[HSE] polar orthorhombic (Pca21) HfO2 with La on 3.12% of the cation sites, Al on 3.12% of the cation sites and compensating vacancies on 1.56% of the O sites, stress-free, one quasi-random Hf30LaAlO63 cell (remark: not checked against measurements): theoretical E_g (counting any defect levels) = 5.20 eV